According to PBEsol, neutral antisite barium on the cadmium sublattice in barium cadmium hydride Ba2CdH6 in I4/mmm (simulation box of 36 atoms) has an avg. 1NN radial relaxation around the defect (+ outward, − inward) of 0.235 Å and a maximum host-atom displacement of 0.894 Å.

According to HSE06, the (11-20) surface plane of francium scandium selenide FrScSe2 in P6_3/mmc (thickness t = 10.0 Å) has a CBM depth below vacuum of 1.8 eV.

At the HSE06 level, the (100) surface of Hf4Rh3Zn in I4/mmm (9.2 Å film) (remark: doubtful: it includes the strain energy of another functional's geometry) shows a surface energy γ of 1.6 J m⁻².

According to MS-PBEl, the (10-10) surface plane of NiAs-type CoS (thickness t = 14.3 Å) has a DOS within ~0.2 eV of E_F of 0.551 states/eV per atom.